First-principles data

With GGA-PBEsol, we obtain for the tetragonal Sr4Mg3Al (110) surface (space group P4/mmm) (11.4 Å slab) a WF of 2.76 eV.